gaseous CoFCl, name: chlorofluorocobalt by r²SCAN-D4//ωB97X-D3(BJ) (remark: not checked against measurements) -> vertical ionization energy 10.20 eV, adiabatic ionization energy 10.06 eV, vertical electron affinity 2.41 eV, adiabatic electron affinity 2.42 eV, anion vertical detachment energy 2.54 eV
rutile TiO$_2$, interstitial sodium atom by DFT-HSE06 (remark: a lower state may be missing; this method missed its lab check on levels) -> zero phonon line (hole capture at charge 0) 3.24 eV, relaxation energy (hole capture at charge 0) 0.84 eV, mean phonon energy (hole capture at charge 0) 82 meV, lower bound on the Huang Rhys factor (hole capture at charge 0) 10.2, classical barrier to nonradiative capture (hole capture at charge 0) 1.73 eV, emission peak if radiative (hole capture at charge 0) 2.41 eV
clean (0001) facet of Ru, reaction Hf(NMe2)4 → C8H23HfN4* + H* (by C-H scission; Hf(NMe2)4 = tetrakis(dimethylamido)hafnium) at a full inhibitor layer of N,N-dimethylaniline (bound by PhNMe2 → C8H10N* + ½ H2; 1.9 per nm²), less one molecule per cell,, 1.57 nm² cell by r²SCAN+rVV10 -> Bader charge of the reacting Ru atom at the transition state 0.07 e, Bader charge of the reacting C atom at the transition state 0.23 e, Bader charge of the reacting H atom at the transition state -0.04 e
reaction Ti(N(CH3)2)3* → Ti(N(CH3)2)2* + N(CH3)2* on Al-terminated γ-TiAl(110) by harmonic transition-state theory on rev-vdW-DF2 (remark: this method missed its lab check on barriers; the program warned about an electronic state) -> log10 of the forward rate constant in s⁻¹ (200 °C) 2.4, log10 of the forward rate constant in s⁻¹ (300 °C) 4.2, log10 of the forward rate constant in s⁻¹ (400 °C) 5.5, log10 of the backward rate constant in s⁻¹ (300 °C, per site at unit coverages) 3.4
bare TiN(100), reaction SiMe3(NHSiMe3) → SiMe3* + NHSiMe3* (SiMe3(NHSiMe3) = hexamethyldisilazane), 1.16 nm² cell by RPBE//r²SCAN+rVV10 (remark: r2SCAN+rVV10 missed its lab check on barriers; crowded by its periodic images) -> activation barrier (from the adsorbed state) 1.95 eV, transition-state energy (relative to the separated reactants) 2.76 eV
amorphous HfO$_2$ with 6.7 OH/nm², H2O adsorbed on a full inhibitor layer of trichloro(propyl)silane (bound by Si(nPr)Cl3 + H* → SiC3H7Cl2* + HCl; 2.5 per nm²), 1.19 nm² cell, gas at 10 Pa by transition-state theory on ωB97M-V//r²SCAN+rVV10 (remark: r2SCAN+rVV10 missed its lab check on layers' densities and losses; one patch of a glass that a learned potential made) -> log10 of the equilibrium fractional coverage by the intact molecule, ignoring reactions (250 °C) -4.6
Si dangling bond back-bonded to three O atoms near the Si(001)/SiO$_2$ interface, model 3, 3.6 Å into the amorphous SiO2 from interface 2, total charge +1, reaction: Si-H + H on an anion → bare Si + H2 by HISS (remark: one path at one site in one model; the same calculation in HSE06 missed its lab check) -> energy of the initial state relative to the neutral dangling bond alone, H2 in the gas and a hole at the valence edge of Si -0.97 eV, energy of the transition state relative to the neutral dangling bond alone, H2 in the gas and a hole at the valence edge of Si -0.12 eV, energy of the final state relative to the neutral dangling bond alone, H2 in the gas and a hole at the valence edge of Si -0.55 eV
gas-phase dissociation InMe(OH2) → InMe + H2O by B2GP-PLYP-D3(BJ)//ωB97X-D3(BJ) (remark: not checked against measurements) -> bond dissociation energy at 0 K 0.23 eV